First-principles data

At the DFT-LDA level, substitutional Si on the As site (site 2 of 2) in Ga$_2$InP$_2$As in P3m1 (1/6 substitution) (remark: doubtful: it includes the strain energy of another functional's geometry) shows a substitution energy E$_{sub}$ of 1.36 eV.
According to HSE, Pt substituting for Ga in rock-salt GaTe in Fm-3m (1 in 27) (remark: doubtful) has a substitution energy E$_{sub}$ of -1.04 eV.
At the GGA-PBEsol level, Mo substituting for Ti in β-Al2TiO5 in Cmcm (1 in 6) shows a substitution energy E$_{sub}$ of 4.78 eV.
At the r²SCAN level, substitutional Cl on the O site (site 1 of 4) in bismuth iron oxide Bi$_2$Fe$_4$O$_9$ in Pbam (1/18 substitution) (remark: not the ground state) shows a substitution energy E$_{sub}$ of 0.99 eV.
According to PET-MAD-S 1.6 (machine-learned potential), substitutional N on the C site (next to 4 Si) in SnSi$_5$C$_6$ in C222 (1/12 substitution) has a substitution energy E$_{sub}$ of -1.03 eV.
At the r2SCAN+rVV10 level, Nb substituting for Pt (site 1 of 2) in TiSn2Pt2Se10 in P3m1 (1 in 6) shows a substitution energy E$_{sub}$ of -0.67 eV.
According to vdW-DF-C09, substitutional Ag on the Sr site in barium strontium tin oxide BaSrSnO$_4$ in Cmcm (1/6 substitution) (remark: doubtful: it includes the strain energy of another functional's geometry) has a substitution energy E$_{sub}$ of 7.35 eV.
At the PET-OMat-S (machine-learned potential) level, substitutional Ge on the Mg site in ilmenite-type MgSiO$_3$ (1/8 substitution) shows a substitution energy E$_{sub}$ of 5.18 eV.